- AgGeNO in Pmc21, No. 26: r²SCAN CBM effective mass 0.40 m₀
- Rb2Ra2SO2 in C2/m: GGA-PBEsol CBM effective mass 0.34 m₀
- Mo3WO12 in P1: BEEF-vdW (remark: doubtful) CBM effective mass 0.93 m₀
- KMgAuSe2 in P2/c, No. 13: MS1 CBM effective mass 0.37 m₀
- Cs3KH3Br in Pmmm, No. 47: r²SCAN CBM effective mass 0.66 m₀
- Ac2NTeI in C2/m, No. 12: mBEEF CBM effective mass 0.44 m₀
- Ba6ZrTe3Se5 in Fmm2: r²SCAN CBM effective mass 0.71 m₀
- ordered Sc0.25Ga0.25Al0.5N in Pm, No. 6: r²SCAN CBM effective mass 0.29 m₀
- InAlSe3 in C2/m, No. 12: vdW-DF-cx CBM effective mass 0.13 m₀
- KCaYF6 in P-6, No. 174: r²SCAN CBM effective mass 0.78 m₀
- NbVMoO8 in Cm, No. 8: GGA-PBEsol CBM effective mass 1.05 m₀
- Ba3CdN2O in P4/mmm, No. 123: HSE06 CBM effective mass 0.51 m₀